Q: What does r2SCAN+D3(BJ) give for an atomically thin sheet of ordered InTe₀.₅Se₀.₅ (R3m) (1 layer)?
A: The cleavage energy Ecl is 0.25 J/m2.

Q: What does RPBE give for a sheet of Zr2TiSe6?
A: The ω_max(Γ) of the simulation cell is 257.7 cm⁻¹.

Q: What does DFT (PBE) give for a (001) slab of cubic rubidium borohydride (F4̄3m) (17.4 Å film)?
A: The electron affinity is 0.91 eV.

Q: What does DFT (PBE) give for yttrium orthoaluminate (R32)?
A: The average electron effective mass is 0.48 mₑ.

Task: estimate the r2SCAN meta-GGA result for a neutral Zr vacancy (VZr) in Ruddlesden–Popper Ba₃Zr₂O₇ (24-atom cell).
Answer: average displacement of first-nearest-neighbor atoms away from the defect site 0.109 Å and largest atomic shift in the host crystal 0.269 Å

Q: What does DFT (PBE) give for a neutral Ba vacancy (VBa) (site 2 of 2) in Ba₃Hf₂SnO₉ (P3̄m1) (30-atom cell, from the pure elements)?
A: The energy of formation is 8.60 eV.

Task: estimate the DFT-LDA result for a neutral Se vacancy in Zr2S3Se (P3m1) (24-atom cell) (remark: doubtful: the moment doesn't fit the electron count, so bands are partly filled on this k-mesh).
Answer: net spin magnetization integrated over the cell 0.661 μB and highest spin moment of any atom 0.059 μB

Task: estimate the rev-vdW-DF2 result for a (001) film of NiSi (about 8 Å thick).
Answer: N(E) within ~0.2 eV of EF 0.478 states/eV per atom

In the lab, MoSi2 (I4/mmm) shows a work function of 4.5 eV.
Task: estimate the vdW-DF-C09 result for a (110) slab of tetragonal molybdenum disilicide (6.8 Å film).
Answer: work function Φ 4.22 eV

Q: What does DFT (PBEsol) give for a (111)-oriented film of Zr₃Al (about 8 Å thick, with Tl for the outermost Al)?
A: The N(E) within ~0.2 eV of EF is 1.673 states/eV per atom.

Q: What does PBE0@PBE give for a neutral Cl vacancy (VCl) in yttrium oxychloride (P4/nmm) (24-atom cell)?
A: The theoretical largest gap near EF is 4.320 eV, the theoretical electronic gap between occupied and empty levels is 1.626 eV, the net spin magnetization integrated over the cell is 1 μB and the highest spin moment of any atom is 0.036 μB.

Measurements on SnS2 (P-3m1) find an electron affinity of 4.24 eV.
Q: What does PBE+D3(BJ) give for an atomically thin sheet of 4H-tin disulfide (3 layers)?
A: The electron affinity is 5.34 eV.

Task: estimate the HSE06@PBE result for an atomically thin sheet of SnMgO₂ (Aem2) (3 layers).
Answer: ionisation energy 5.44 eV

Experiment gives Cu2O (Pn-3m) a band gap of 2.0 eV (bulk).
Q: What does HSEsol give for cuprite (cuprous oxide)?
A: The theoretical VBM–CBM gap is 2.04 eV.

Task: estimate the DFT (PBE) result for Bi at the Si position (BiSi) (site 3 of 3) in ordered Si₁.₅Ge₁.₅N₄ (Pm) (1 in 6).
Answer: theoretical electronic gap between occupied and empty levels 0.000 eV

Task: estimate the WC result for the (110) surface of LiSc (P4/mmm) (12.5 Å film).
Answer: work function Φ 3.17 eV

Task: estimate the DFT (PBE) result for NbWTe₄ (Pmn2₁) (remark: doubtful: it includes the strain energy of another functional's geometry).
Answer: ΔEf -0.24 eV/atom

Q: What does DFT (PBEsol) give for In at the Ge position (InGe) (site 1 of 2) in Ge₂SiN₄ (Cc) (1 in 8) (remark: doubtful: it includes the strain energy of another functional's geometry)?
A: The substitution energy is 1.93 eV.

Q: What does DFT (PBEsol) give for Y3GaO6 (R3) (remark: doubtful)?
A: The harmonic average of the effective mass of holes over crystal directions is 2.651 mₑ.

As measured, unstrained AlSb (phase not stated) has a band gap of 1.6 eV (indirect, conduction minimum at X).
Q: What does r2SCANh give for aluminum antimonide (P3m1) (under +2.25% of biaxial strain in the (0001) plane)?
A: The theoretical largest gap near EF is 1.513 eV and the theoretical electronic gap between occupied and empty levels is 1.513 eV.

Task: estimate the r2SCAN meta-GGA result for GaAl₅As₆ (Pmm2).
Answer: a-axis lattice constant 4.016 Å, unit-cell parameter b 12.05 Å, cell parameter along the c axis 5.670 Å, density ρ 3.960 g/cc, ⟨dNN⟩ 2.457 Å and avg. distance from Ga to its 4 NNs 2.459 Å

Q: What does r2SCAN meta-GGA give for a (100) slab of In₂AlNAs₂ (Imm2) (5.8 Å film)?
A: The ionisation energy is 4.90 eV.

Q: What does PBE+D3(BJ) give for a sheet of 2H-LaBr2 (P63/mmc) (1 layer)?
A: The work function Φ is 4.04 eV.

Q: What does optB88-vdW give for alpha-hafnium nitride bromide?
A: The theoretical largest gap near EF is 2.072 eV and the theoretical electronic gap between occupied and empty levels is 2.072 eV.